Computed values

1. Cu7GaSi2 (I4/mmm), Li_Ga center, 1-in-5 replacement: r2SCAN energy of substitution 0.17 eV